Computed values

Within HSE06 hybrid DFT, a Bi-vacancy complex in c-Si (charge +1, spin 1, about Cs symmetry, nucleus: Bi with 3 Si at 2.74 to 2.77 Å, part of the defect, 3.31 Å from the atom with the most spin) (remark: the ground state is unsure; the isotropic part lacks core polarization) is found to have a Fermi contact hyperfine coupling of ²⁰⁹Bi of 3114 MHz and an anisotropic ²⁰⁹Bi hyperfine constant b (A∥ = a + 2b) of 27.3 MHz.